Co$_2$Al$_2$SiGe [Imma]; r2SCAN+rVV10 (remark: doubtful: the cells may be in different spin or electronic states, so their differences needn't come from the stated change); enthalpy of mixing ΔH$_{mix}$ from the P4/nmm end members CoAlGe and CoAlSi -6.055 meV atom⁻¹